Calculated properties

Within HISS+SOC, Sr4Rh2Au2CN (space group I4/mmm) is found to have a density of states within about 0.4 eV of the Fermi level of 0.244 states/eV per atom and an energy of mixing from Sr2RhAuN and Sr2RhAuC in the P4/mmm structure of -47.41 meV/atom. Within PBEsol, the (010) surface of Y2CoMnO6 (space group P21/c) (8.3 Å film) is found to have a density of states within about 0.2 eV of the Fermi level of 0.396 states/eV per atom, a spin polarisation near the Fermi level of -53.88 % and a largest spin moment on one atom of 2.939 μB.